DFT results

We ran optB88-vdW on Pb(Sb) (site 2 of 2) in Sb4 Se3 Te3 (P-1) (1/12 substitution) (remark: doubtful: it includes the strain energy of another functional's geometry) and found that its substitution energy is -0.38 eV.
When the (11-20) surface of CuPt-ordered GaAlAs2 (thickness t = 10.0 Å) is calculated with DFT-LDA, the calculated VBM–CBM gap is 0.69 eV.